Within r2SCAN, Ge3Si5Y4 (C2) (in the Y4Sn3Si5 lattice) is found to have a mean distance to the nearest neighbour of 2.673 Å and a mean distance from the Ge site to its 3 nearest neighbours of 2.663 Å. the Mn-Fe-Pt compound Mn3Fe2Pt (P3m1) was studied in HSE06 (remark: not the ground state), where its volume equals 15.3 Å³/atom. Within r2SCAN, CuScAlSe2Te2 (C2) is found to have a computed band gap of 0.00 eV. BaCuLaS2Se (Cmcm) (+1.5% equibiaxial strain in (100)) was studied in PBEsol, where its computed smallest direct gap equals 1.240 eV. Al3As2InP2 (P3m1) was studied in PBEsol, where its volume equals 22.9 Å³/atom. Within r2SCAN, the Co-Pt-Ni compound Co6PtNi (Pmm2) is found to have a formation energy of -0.04 eV/atom. Within HSE06, TiGe (P213) is found to have a computed band gap of 0.00 eV. Within mBEEF, the Hf-Mo-Co-Al compound Hf2MoCo6Al3 (P4/mmm) is found to have a density of states within about 0.4 eV of the Fermi level of 0.363 states/eV per atom, a spin polarisation near the Fermi level of 45.44 % and a largest spin moment on one atom of 1.373 μB. the Ti-Co-Cu compound TiCoCu (I4mm) (+2.4% equibiaxial strain in (001)) was studied in r2SCAN, where its density of states within about 0.2 eV of the Fermi level equals 0.689 states/eV per atom, its mean Fermi velocity equals 2.381 10⁵ m/s, its spin polarisation near the Fermi level equals -49.77 %, its largest spin moment on one atom equals 1.307 μB, its energy relative to the unstrained cell equals 10.89 meV/atom and its mean in-plane stress, positive in tension equals 5.672 GPa. the barium selenide BaSe (P6_3/mmc) was studied in PBEsol, where its bulk modulus equals 39 GPa. Measurements on BaSe (Fm-3m) find a bulk modulus of 39.6 GPa (298 K, isothermal). Within PBEsol, Ba2SrHf3O9 (Cmmm) is found to have a volume of 14.1 Å³/atom. the Co-Ag-Al compound Co2Ag3Al3 (P4/mmm) (at a pressure of 7.5 GPa) was studied in r²SCAN+rVV10, where its magnetic moment equals 0.24 μB/atom. the V-Cr compound V3Cr5 (P4/mmm) was studied in PBEsol, where its density of states within about 0.2 eV of the Fermi level equals 0.607 states/eV per atom. the yttrium aluminum gallium nitride YAl2GaN4 (Cmmm) (in the ScAl2GaN4 lattice) was studied in HSE06, where its computed smallest direct gap equals 3.529 eV. Within mTASK, Ag2GeO4Pb (I222) (at a pressure of 8 GPa) is found to have an electron effective mass of 0.68 m_e. Within r2SCAN, the strontium magnesium zinc silicide SrMgZnSi2 (P4_2/mmc) is found to have a density of 3.748 g/cm³ and a mean distance to the nearest neighbour of 2.693 Å.